AgPtSe4 in Imma
functional: r2SCAN+rVV10
absorption cross section per unit volume of a small sphere in water from 400 to 700 nm: 13 μm²/μm³
absorption cross section per unit volume of a small sphere in water from 700 to 1350 nm: 3.2 μm²/μm³

La2Ni3CuAs4 in P-4m2
functional: r²SCAN
absorption cross section per unit volume of a small sphere in water from 400 to 700 nm: 15 μm²/μm³
absorption cross section per unit volume of a small sphere in water from 700 to 1350 nm: 7.7 μm²/μm³

monoclinic V<sub>2</sub>Mo<sub>2</sub>C<sub>3</sub> in C2/m
functional: r²SCAN
absorption cross section per unit volume of a small sphere in water from 400 to 700 nm: 12 μm²/μm³
absorption cross section per unit volume of a small sphere in water from 700 to 1350 nm: 4.3 μm²/μm³

PdCu2Zn5 in I4/mmm
functional: r²SCAN
absorption cross section per unit volume of a small sphere in water from 400 to 700 nm: 23 μm²/μm³
absorption cross section per unit volume of a small sphere in water from 700 to 1350 nm: 1.5 μm²/μm³

hexagonal Ni<sub>3</sub>Al<sub>2</sub> in P6<sub>3</sub>/mmc
functional: r²SCAN
absorption cross section per unit volume of a small sphere in water from 400 to 700 nm: 20 μm²/μm³
absorption cross section per unit volume of a small sphere in water from 700 to 1350 nm: 3.9 μm²/μm³

triclinic LaAu<sub>6</sub>Al<sub>3</sub> in P1
functional: r²SCAN
absorption cross section per unit volume of a small sphere in water from 400 to 700 nm: 17 μm²/μm³
absorption cross section per unit volume of a small sphere in water from 700 to 1350 nm: 4.1 μm²/μm³

monoclinic Nb<sub>2</sub>RuSi<sub>2</sub> in C2/m
functional: r²SCAN
absorption cross section per unit volume of a small sphere in water from 400 to 700 nm: 12 μm²/μm³
absorption cross section per unit volume of a small sphere in water from 700 to 1350 nm: 3.9 μm²/μm³

monoclinic Pd<sub>8</sub>Cu<sub>2</sub>Ge in C2/m
functional: r²SCAN
absorption cross section per unit volume of a small sphere in water from 400 to 700 nm: 18 μm²/μm³
absorption cross section per unit volume of a small sphere in water from 700 to 1350 nm: 3.8 μm²/μm³

orthorhombic ordered Hf<sub>0.5</sub>Zr<sub>0.5</sub>Ag<sub>3</sub> in Pmm2
functional: r²SCAN
absorption cross section per unit volume of a small sphere in water from 400 to 700 nm: 21 μm²/μm³
absorption cross section per unit volume of a small sphere in water from 700 to 1350 nm: 5.5 μm²/μm³

hexagonal Ir<sub>7</sub>Sn<sub>4</sub>B<sub>3</sub> in P6<sub>3</sub>/m
functional: r²SCAN
absorption cross section per unit volume of a small sphere in water from 400 to 700 nm: 13 μm²/μm³
absorption cross section per unit volume of a small sphere in water from 700 to 1350 nm: 4.6 μm²/μm³

orthorhombic Cu<sub>3</sub>AsSe<sub>2</sub>S<sub>2</sub> in Fmm2
functional: r²SCAN
absorption cross section per unit volume of a small sphere in water from 400 to 700 nm: 12 μm²/μm³
absorption cross section per unit volume of a small sphere in water from 700 to 1350 nm: 7.5 μm²/μm³

tetragonal LaNiIrAs<sub>2</sub> in P4/nmm
functional: r²SCAN
absorption cross section per unit volume of a small sphere in water from 400 to 700 nm: 17 μm²/μm³
absorption cross section per unit volume of a small sphere in water from 700 to 1350 nm: 8.6 μm²/μm³

Ba2Pd3In in R-3m
functional: r²SCAN
absorption cross section per unit volume of a small sphere in water from 400 to 700 nm: 22 μm²/μm³
absorption cross section per unit volume of a small sphere in water from 700 to 1350 nm: 7.5 μm²/μm³

MgAg12Al6 in R-3
functional: r²SCAN
absorption cross section per unit volume of a small sphere in water from 400 to 700 nm: 15 μm²/μm³
absorption cross section per unit volume of a small sphere in water from 700 to 1350 nm: 3.0 μm²/μm³

rhombohedral AuTi<sub>3</sub>S<sub>6</sub> in R-3
functional: r²SCAN
absorption cross section per unit volume of a small sphere in water from 400 to 700 nm: 15 μm²/μm³
absorption cross section per unit volume of a small sphere in water from 700 to 1350 nm: 6.6 μm²/μm³

hexagonal Sc<sub>3</sub>Ni<sub>2</sub>PdSn<sub>3</sub> in P-62m
functional: r²SCAN
absorption cross section per unit volume of a small sphere in water from 400 to 700 nm: 13 μm²/μm³
absorption cross section per unit volume of a small sphere in water from 700 to 1350 nm: 3.9 μm²/μm³

orthorhombic LaRh<sub>3</sub>SnB in Cmcm
functional: r²SCAN
absorption cross section per unit volume of a small sphere in water from 400 to 700 nm: 15 μm²/μm³
absorption cross section per unit volume of a small sphere in water from 700 to 1350 nm: 4.9 μm²/μm³

monoclinic MgGaTe<sub>3</sub> in P2<sub>1</sub>/m
functional: r2SCAN+rVV10
absorption cross section per unit volume of a small sphere in water from 400 to 700 nm: 17 μm²/μm³
absorption cross section per unit volume of a small sphere in water from 700 to 1350 nm: 1.8 μm²/μm³

tetragonal La<sub>2</sub>IrPd<sub>3</sub>Sb<sub>4</sub> in P-4m2
functional: r²SCAN
absorption cross section per unit volume of a small sphere in water from 400 to 700 nm: 18 μm²/μm³
absorption cross section per unit volume of a small sphere in water from 700 to 1350 nm: 7.4 μm²/μm³

triclinic Mg<sub>2</sub>PtSn<sub>2</sub> in P-1
functional: r²SCAN
absorption cross section per unit volume of a small sphere in water from 400 to 700 nm: 14 μm²/μm³
absorption cross section per unit volume of a small sphere in water from 700 to 1350 nm: 6.7 μm²/μm³

hexagonal Y<sub>2</sub>ScZn<sub>6</sub> in P6/mmm
functional: r²SCAN
absorption cross section per unit volume of a small sphere in water from 400 to 700 nm: 27 μm²/μm³
absorption cross section per unit volume of a small sphere in water from 700 to 1350 nm: 6.4 μm²/μm³

rhombohedral CaCoGa<sub>2</sub> in R-3m
functional: r²SCAN
absorption cross section per unit volume of a small sphere in water from 400 to 700 nm: 28 μm²/μm³
absorption cross section per unit volume of a small sphere in water from 700 to 1350 nm: 4.5 μm²/μm³

monoclinic LaY<sub>2</sub>Ni<sub>4</sub>In<sub>2</sub> in C2/m
functional: r²SCAN
absorption cross section per unit volume of a small sphere in water from 400 to 700 nm: 19 μm²/μm³
absorption cross section per unit volume of a small sphere in water from 700 to 1350 nm: 6.2 μm²/μm³

hexagonal TmZnAl in P6<sub>3</sub>/mmc
functional: r²SCAN
absorption cross section per unit volume of a small sphere in water from 400 to 700 nm: 19 μm²/μm³
absorption cross section per unit volume of a small sphere in water from 700 to 1350 nm: 6.2 μm²/μm³